Simulation summary

| Crystal | Case | Functional | Remark | Adsorption energy penalty vs. the clean surface (positive = weaker binding) [eV] |
|---|---|---|---|---|
| SiH<sub>4</sub>* on Si-terminated NbSi<sub>2</sub>(10-12) precovered by N(CH<sub>3</sub>)<sub>2</sub>* at 3.9 nm⁻² | in-plane cell area 1.53 nm² | optB88-vdW//rev-vdW-DF2 | the same calculation in rev-vdW-DF2 missed its lab check on clean surfaces; the layer rearranges into a higher form than its reference, and a lower one may exist; it may split as it lands; an adsorbed state may be short-lived | 0.54 |